PET-OMat-S (machine-learned potential) gives rutile-type iridium dioxide (-1.5% uniaxial strain along [001]) an energy relative to the unstrained cell of 3.026 meV/atom and a uniaxial stress, positive in tension of -6.039 GPa.

DFT (LDA) predicts that PtSnS4 in #156 (+0.8% biaxial strain in the (0001) plane) has an energy relative to the unstrained cell of 1.435 meV/atom and a mean in-plane stress, positive in tension of 1.500 GPa.

DFT (LDA) gives GeSi3O8 in C2 (-1% uniaxial strain along [001]) an energy relative to the unstrained cell of 0.243 meV/atom and a uniaxial stress, positive in tension of -0.509 GPa.

DFT-r2SCAN predicts that RbKCl2 in P4/mmm (+1.5% uniaxial strain along [100]) has an energy relative to the unstrained cell of 0.418 meV/atom and a uniaxial stress, positive in tension of 0.264 GPa.

PET-OMat-S+D3(BJ) (machine-learned potential) predicts that HfBa4O6 in #167 (+1% biaxial strain in the (0001) plane, other dimensions held) has an energy relative to the unstrained cell of 2.032 meV/atom and a mean in-plane stress, positive in tension of 1.726 GPa.

DFT-PBE gives Al4RuOs in #12 (+1.2% shear strain between [010] and [100]) an energy relative to the unstrained cell of 1.094 meV/atom and a shear stress of 2.087 GPa.

DFT-PBE predicts that wurtzite InN in P63mc (-1.5% uniaxial strain along [0001]) has an energy relative to the unstrained cell of 1.835 meV/atom and a uniaxial stress, positive in tension of -2.390 GPa.

GFN1-xTB (tight binding) gives SiGe in R3m (+1% biaxial strain in the (0001) plane, other dimensions held) an energy relative to the unstrained cell of 2.554 meV/atom and a mean in-plane stress, positive in tension of 1.728 GPa.